First-principles data

orthorhombic Ta2NbAsB2 [Amm2]
functional: LDA
density of electronic states g(E) within roughly 0.2 eV on either side of the Fermi level: 0.732 states/eV per atom